| formula | symmetry | method | result |
|---|---|---|---|
| CrO6SbY | No. 163 | r2SCAN+U | avg. spin mag. moment per Cr (own + induced) 2 μB |
| F6Na4Ni | No. 167 | r2SCAN+U | avg. spin mag. moment per Ni (own + induced) 2 μB |